amorphous SiO$_{2}$ bearing 4.1 OH groups per square nanometer, F atom (bonded to Ta; F-Ta 1.87 Å; one of 4 alike) of intact adsorbed TaF5, coverage 0.69 per nm² by PBEsol ΔSCF on r2SCAN+rVV10 geometries (remark: not checked against measurements; one small patch, and a learned potential made the glass; the surface is metastable, as it has a lower form) → F 1s core-level shift vs. the mean of the 5 F atoms bonded to Ta in gas-phase TaF$_{5}$ -1.64 eV